Computed values

* elemental silicon, O–Pt defect pair (Oᵢ–Pt(Si)), charge +1, spin 1/2, about Cs symmetry, nucleus: Si with 3 Si at 2.36 to 2.39 Å and 1 Pt at 2.37 Å, 2.37 Å from the atom with the most spin, mean of 2 alike: HSE (remark: probably depends on the cell's size; the isotropic part lacks core polarization) isotropic HFCC of ²⁹Si -12.4 MHz, anisotropic HF interaction constant b for ²⁹Si (defined by A∥ = a + 2b) -9.40 MHz